First-principles data

HSE06 run on wurtzite GaN [P63mc], Mn on Ga's site next to a vacancy of N, charge +1, spin 2, about Cs symmetry, nucleus: Ga with 4 N at 1.94 to 1.98 Å, 3.19 Å from the atom with the most spin, mean of 2 alike finished: quadrupole coupling eQVzz/h of ⁶⁹Ga = 9.51 MHz, field-gradient asymmetry η = 0.63, net spin on the atom (in its Voronoi cell) = 0.009 electrons, net s spin on the atom (in its PAW sphere) = 0.004 electrons, net p spin on the atom (in its PAW sphere) = 0.007 electrons